Calculations on the reaction Si-CH3 + H2S → Si-SH + CH4 of one molecule with one Si-CH3 bond in hydrogenated amorphous silicon carbonitride (SiCN:H) with 39% H (modelled as Si36N22C28H54) (at one 1.87 Å bond picked for a low product, with the attacked Si bonded to 2 N and 2 C, and the leaving C to 3 H and 1 Si at angles of 109°, 110° and 114° to the bond, in the product) with r2SCAN+rVV10 (remark: the glass is a bond-switching model) yield an interatomic distance from the attacked Si center to the S of the reacting molecule of 2.18 angstrom. Calculations on the reaction Si-H + H2S → Si-SH + H2 of one molecule with one Si-H bond in a-SiN:H with 20 at.% H (Si44N62H26 model) (at one 1.48 Å bond picked as typical, with the attacked Si bonded to 1 H and 3 N, and the leaving H to 1 Si, in the product) with r2SCAN+rVV10 (remark: the glass is a bond-switching model) yield an interatomic distance from the attacked Si center to the S of the reacting molecule of 2.09 angstrom.